According to r2SCAN, a neutral Ni vacancy in MoPt3Ni3 [P63/m] (28-atom cell) has an average outward movement of the atoms coordinating the defect site of -0.025 Å and a largest displacement of a host atom of 0.097 Å.
According to r2SCAN, CsKNaI3 [C2/m] has a direction-averaged hole mass mh (harmonic mean) of 1.289 m0 and a mixing energy relative to CsK2I3 and CsNa2I3 in the P-3m1 structure of 11.14 meV atom⁻¹.